Computed values

* ordered Hf0.5Zr0.5Se2 (#12), atomically thin sheet, number of layers: 2: r²SCAN+D3(BJ) (remark: doubtful) electron band mass 0.39 m_e
* rhombohedral WS2: DFT (LDA) (remark: doubtful) electron band mass 0.53 m_e
* P-AuBr, atomically thin sheet, 1-layer: PBE+D3(BJ) electron band mass 1.61 m_e
* SnZrF6 (P2/c), sheet, 2 layers: rev-vdW-DF2 electron band mass 0.91 m_e
* CdI2-type SnSe2, atomically thin sheet, number of layers: 5: PBE+D3(BJ) electron band mass 0.33 m_e
* BaSr3Ca2Mo2O12 (P-4m2): DFT-PBE (remark: doubtful) electron band mass 0.89 m_e
* KNa2TaNb2O9 (#6): DFT-r2SCAN electron band mass 0.50 m_e
* CsRbSnBr2Cl4 (#119): DFT (LDA) electron band mass 0.34 m_e
* 2H-MoTe2 (#194): rev-vdW-DF2 electron band mass 0.49 m_e
* LiCuHgI4 (P222): DFT-PBEsol (remark: doubtful) electron band mass 0.20 m_e
* Li4AgCuSb2 (#160): vdW-DF-C09 (remark: doubtful) electron band mass 0.06 m_e
* ScGaInN3 (Pm): RPBE (remark: doubtful) electron band mass 0.14 m_e